Simulation summary

At the r²SCAN level, tetragonal BaPt<sub>2</sub>S<sub>3</sub> (P4<sub>1</sub>2<sub>1</sub>2) (temp. 600 K) shows a median heat-carrier MFP of 3.1 nm, a median group velocity of heat-carrying phonons of 1.4 km/s and a τ<sub>median</sub> of heat-conducting phonons of 2.2 ps.
According to r2SCAN+rVV10, triclinic Hg<sub>2</sub>NpO<sub>4</sub> (P-1) (temp. 300 K) has a median heat-carrier MFP of 7.2 nm, a median group velocity of heat-carrying phonons of 1.8 km/s and a τ<sub>median</sub> of heat-conducting phonons of 4.5 ps.
At the r2SCAN+rVV10 level, monoclinic CrGeS<sub>3</sub> (P2<sub>1</sub>/m) (temp. 600 K) shows a median heat-carrier MFP of 17 nm, a median group velocity of heat-carrying phonons of 2.9 km/s and a τ<sub>median</sub> of heat-conducting phonons of 4.6 ps.
According to r2SCAN+rVV10, tetragonal GaAlSb<sub>2</sub> (I-42d) (temp. 300 K) has a median heat-carrier MFP of 1300 nm, a median group velocity of heat-carrying phonons of 2.4 km/s and a τ<sub>median</sub> of heat-conducting phonons of 490 ps.
According to r²SCAN, monoclinic Ca<sub>2</sub>ZnMoO<sub>6</sub> (P2<sub>1</sub>/c) (temp. 300 K) has a median heat-carrier MFP of 15 nm, a median group velocity of heat-carrying phonons of 3.2 km/s and a τ<sub>median</sub> of heat-conducting phonons of 3.8 ps.
At the r²SCAN level, hexagonal WRu<sub>3</sub> (P-6m2) (temp. 600 K) shows a median heat-carrier MFP of 13 nm, a median group velocity of heat-carrying phonons of 2.1 km/s and a τ<sub>median</sub> of heat-conducting phonons of 5.8 ps.
According to r²SCAN, trigonal BaMnRhO<sub>6</sub> (P312) (temp. 600 K) has a median heat-carrier MFP of 6.1 nm, a median group velocity of heat-carrying phonons of 2.5 km/s and a τ<sub>median</sub> of heat-conducting phonons of 2.8 ps.
At the r²SCAN level, FeP4 (C2221) (at 300 K) shows a median heat-carrier MFP of 67 nm, a median group velocity of heat-carrying phonons of 4.5 km/s and a τ<sub>median</sub> of heat-conducting phonons of 15 ps.
According to r²SCAN, orthorhombic PrInO<sub>3</sub> (Pnma) (temp. 300 K) has a median heat-carrier MFP of 36 nm, a median group velocity of heat-carrying phonons of 2.7 km/s and a τ<sub>median</sub> of heat-conducting phonons of 13 ps.
At the r²SCAN level, orthorhombic Eu<sub>2</sub>TiO<sub>5</sub> (temp. 300 K) shows a median heat-carrier MFP of 62 nm, a median group velocity of heat-carrying phonons of 3.0 km/s and a τ<sub>median</sub> of heat-conducting phonons of 19 ps.
According to r²SCAN, paracelsian (BaAl<sub>2</sub>Si<sub>2</sub>O<sub>8</sub>) (temp. 600 K) has a median heat-carrier MFP of 17 nm, a median group velocity of heat-carrying phonons of 2.8 km/s and a τ<sub>median</sub> of heat-conducting phonons of 5.9 ps.
According to r2SCAN+rVV10, B1 SrSe (temp. 300 K) has a median heat-carrier MFP of 46 nm, a median group velocity of heat-carrying phonons of 2.2 km/s and a τ<sub>median</sub> of heat-conducting phonons of 16 ps.
At the r²SCAN level, tetragonal BaLa<sub>2</sub>PtO<sub>5</sub> (P4/mbm) (temp. 600 K) shows a median heat-carrier MFP of 2.4 nm, a median group velocity of heat-carrying phonons of 2.2 km/s and a τ<sub>median</sub> of heat-conducting phonons of 1.6 ps.
According to r2SCAN+U, ZnNiPtO4 (Imma) (at 600 K) has a median heat-carrier MFP of 97 nm, a median group velocity of heat-carrying phonons of 2.9 km/s and a τ<sub>median</sub> of heat-conducting phonons of 28 ps.
At the r²SCAN level, rhombohedral Sr<sub>3</sub>YIrO<sub>6</sub> (R-3c) (temp. 600 K) shows a median heat-carrier MFP of 11 nm, a median group velocity of heat-carrying phonons of 2.9 km/s and a τ<sub>median</sub> of heat-conducting phonons of 3.2 ps.
According to r²SCAN, monoclinic SrB<sub>2</sub>S<sub>4</sub> (P2<sub>1</sub>/c) (temp. 600 K) has a median heat-carrier MFP of 7.5 nm, a median group velocity of heat-carrying phonons of 2.3 km/s and a τ<sub>median</sub> of heat-conducting phonons of 3.3 ps.
According to r2SCAN+U, rhombohedral ZnMn<sub>3</sub>O<sub>7</sub> (R-3) (temp. 600 K) has a median heat-carrier MFP of 67 nm, a median group velocity of heat-carrying phonons of 4.0 km/s and a τ<sub>median</sub> of heat-conducting phonons of 13 ps.
At the r2SCAN+rVV10 level, triclinic C<sub>2</sub>H<sub>6</sub>MnO<sub>6</sub>P<sub>2</sub> (P-1) (temp. 300 K) shows a median heat-carrier MFP of 21 nm, a median group velocity of heat-carrying phonons of 2.9 km/s and a τ<sub>median</sub> of heat-conducting phonons of 5.3 ps.
According to r2SCAN+rVV10, monoclinic Ca<sub>3</sub>AsP (P2<sub>1</sub>/c) (temp. 300 K) has a median heat-carrier MFP of 21 nm, a median group velocity of heat-carrying phonons of 2.6 km/s and a τ<sub>median</sub> of heat-conducting phonons of 7.7 ps.
At the r2SCAN+U+rVV10 level, hexagonal MoBr<sub>3</sub> (P6<sub>3</sub>/mcm) (temp. 600 K) shows a median heat-carrier MFP of 8.1 nm, a median group velocity of heat-carrying phonons of 2.3 km/s and a τ<sub>median</sub> of heat-conducting phonons of 3.7 ps.
At the r²SCAN level, CaTa2O6 (Pnma) (at 300 K) shows a median heat-carrier MFP of 24 nm, a median group velocity of heat-carrying phonons of 2.9 km/s and a τ<sub>median</sub> of heat-conducting phonons of 6.8 ps.
According to r2SCAN+U, monoclinic Zn<sub>2</sub>CoTeO<sub>6</sub> (C2/c) (temp. 300 K) has a median heat-carrier MFP of 120 nm, a median group velocity of heat-carrying phonons of 3.1 km/s and a τ<sub>median</sub> of heat-conducting phonons of 31 ps.
According to r2SCAN+U, triclinic BaCrP<sub>2</sub>O<sub>7</sub> (P-1) (temp. 300 K) has a median heat-carrier MFP of 11 nm, a median group velocity of heat-carrying phonons of 2.3 km/s and a τ<sub>median</sub> of heat-conducting phonons of 4.5 ps.
According to r²SCAN, Zr3Pd3Sb4 (I-43d) (at 300 K) has a median heat-carrier MFP of 32 nm, a median group velocity of heat-carrying phonons of 2.2 km/s and a τ<sub>median</sub> of heat-conducting phonons of 14 ps.